Calculated properties

bare Ir(111), band of the skeletal bend at C bonded to three C and Pt (mixed with the skeletal bend at CH bonded to two C, Ir and Pt; Ir-C stretch of CH2 bonded to C and Ir; the 2nd highest in wavenumber of 3 such; one mode per cell) at the reacting site after the step Pt(MeCp)Me3 → C9H15Pt* + H* (Pt(MeCp)Me3 dissociates at a C-H bond of the ring's methyl), 1.0 nm² cell; r2SCAN+rVV10 (remark: the product may have lower forms); band composition (share of the assigned motion) 46 %
gaseous TeH(OMe), name: hydrido(methoxo)tellurium; binary-encounter-Bethe (BEB) theory on G0W0 levels//ωB97X-D3(BJ) (remark: not checked against measurements); total EI cross section (10 eV) 0.435 Å²; total EI cross section (12 eV) 1.13 Å²; total EI cross section (15 eV) 2.47 Å²; total EI cross section (20 eV) 4.77 Å²; total EI cross section (30 eV) 7.90 Å²; total EI cross section (50 eV) 10.2 Å²